Calculated properties

[optB86b-vdW] HfTiTe [P4/nmm]: volume per atom = 23 A^3/atom
[r2SCAN+rVV10] MgGe2Si6Se2 [P-3m1]: volume per atom = 21 A^3/atom
[r2SCAN+rVV10] Ca3CdO4 [P-3m1, No. 164]: volume per atom = 13 A^3/atom
[r2SCAN meta-GGA] Y2Te2S [R-3m, No. 166]: volume per atom = 32 A^3/atom
[r2SCANh] In7Ga8SbP16 [I-42m, No. 121]: volume per atom = 23 A^3/atom
[r2SCAN meta-GGA] Sc16Pt7Ge8 [P1]: volume per atom = 20 A^3/atom
[r2SCAN meta-GGA] KMn2N2 [I4/mmm, No. 139]: volume per atom = 15 A^3/atom
[r2SCAN meta-GGA] Na7EuBe8SiO4(AsO4)7 [P1, No. 1]: volume per atom = 12 A^3/atom